Simulation summary

| formula | symmetry | method | result |
|---|---|---|---|
| Y7Rh5Te8 | Amm2 | r²SCAN+rVV10 | G 35 GPa; Young's modulus 89 GPa |
| hexagonal K₂ZnGe₃ | No. 191 | DFT (r2SCAN) | bulk modulus K 34 GPa |